Calculated properties

Mo(110), with half a layer of O in threefold hollows (2×1), reaction Mo(CO)6 → Mo(CO)5* + CO*, 1.12 nm² cell by rev-vdW-DF2//r2SCAN+rVV10 (remark: not checked against measurements) => reaction energy with the products still adsorbed, referenced to the separated reactants -0.83 eV
the reaction SiCl3CH3* → SiCl2CH3* + Cl* on Ru(0001) by rev-vdW-DF2 (remark: not checked against measurements) => ΔE_r (each adsorbed species calculated separately) -2.22 eV